First-principles data

- MgY2Rh3 (space group P-3m1), (10-10) surface, 8.1 Å film: HSE06 near-Fermi-level density of states (DOS, window half-width ≈ 0.2 eV) 0.326 states/eV per atom
- TaNi5 (space group C2/m), (110) surface, 12.8 Å film: HSE06 near-Fermi-level density of states (DOS, window half-width ≈ 0.2 eV) 0.430 states/eV per atom
- Pt$_5$Sn (space group C2/m, no. 12): r²SCAN near-Fermi-level density of states (DOS, window half-width ≈ 0.2 eV) 0.768 states/eV per atom
- TaMoN$_2$ (space group P$\bar{6}$m2, no. 187), (11$\bar{2}$0)-oriented surface, thickness t = 4.3 Å: HSE06 near-Fermi-level density of states (DOS, window half-width ≈ 0.2 eV) 0.282 states/eV per atom
- Ca2PtAu (space group P21/m): PBEsol near-Fermi-level density of states (DOS, window half-width ≈ 0.2 eV) 0.338 states/eV per atom, G$_{Hill}$ 25.61 GPa, Hill Young's modulus E$_H$ 67.45 GPa, ν$_{VRH}$ 0.317, polycrystalline P-wave velocity 3.364 km s⁻¹, v$_t$ (polycrystal) 1.742 km s⁻¹
- Zn$_2$Ga$_2$Al$_3$ (space group C2/m, no. 12), (100)-oriented surface, thickness t = 5.7 Å: HSE06 (remark: doubtful) near-Fermi-level density of states (DOS, window half-width ≈ 0.2 eV) 0.408 states/eV per atom
- Ta2Nb5 (space group R-3m), (0001) surface, 13.3 Å film: mBEEF near-Fermi-level density of states (DOS, window half-width ≈ 0.2 eV) 1.224 states/eV per atom
- Pt$_2$Pd$_3$Cu (space group P4/mmm, no. 123), (110)-oriented surface, thickness t = 3.9 Å: HSEsol (remark: doubtful) near-Fermi-level density of states (DOS, window half-width ≈ 0.2 eV) 0.642 states/eV per atom
- HfCo2P2 (space group P-3m1), (11-20) surface, 12.7 Å film: r²SCAN near-Fermi-level density of states (DOS, window half-width ≈ 0.2 eV) 0.789 states/eV per atom
- NbCoTe$_2$ (space group Cmce, no. 64), isolated sheet, layer count 2: PBEsol near-Fermi-level density of states (DOS, window half-width ≈ 0.2 eV) 0.812 states/eV per atom
- Mo2VSe5Te (space group Cm): r²SCAN+D3(BJ) near-Fermi-level density of states (DOS, window half-width ≈ 0.2 eV) 0.129 states/eV per atom, spin polarization around the Fermi energy -39.72 %, largest atomic spin magnetic moment 0.894 Bohr magnetons
- Co3Ag3Cu (space group R3m), (11-20) surface, 6.7 Å film: r²SCAN near-Fermi-level density of states (DOS, window half-width ≈ 0.2 eV) 0.513 states/eV per atom, spin polarization around the Fermi energy -38.98 %, largest atomic spin magnetic moment 2.130 Bohr magnetons
- La$_3$IrNi$_2$Zn$_3$, thin film exposing the (10$\bar{1}$0) face, ~12 Å thick, indexed on the ordered crystal's axes: HSE12 near-Fermi-level density of states (DOS, window half-width ≈ 0.2 eV) 0.525 states/eV per atom
- Ti2Pd2Ag, (100) film, about 15 Å thick (on the ordered crystal's own axes), with Ni for the outermost Pd: PBEsol near-Fermi-level density of states (DOS, window half-width ≈ 0.2 eV) 1.098 states/eV per atom, spin polarization around the Fermi energy 4.85 %, largest atomic spin magnetic moment 0.455 Bohr magnetons
- MnPtGe (space group P$\bar{6}$m2, no. 187), (11$\bar{2}$0)-oriented surface, thickness t = 8.5 Å: PBEsol near-Fermi-level density of states (DOS, window half-width ≈ 0.2 eV) 0.582 states/eV per atom, spin polarization around the Fermi energy -12.64 %, largest atomic spin magnetic moment 3.727 Bohr magnetons
- TiTaNbMo$_6$ (space group Fmm2, no. 42), (110)-oriented surface, thickness t = 8.6 Å: HSE06 near-Fermi-level density of states (DOS, window half-width ≈ 0.2 eV) 0.566 states/eV per atom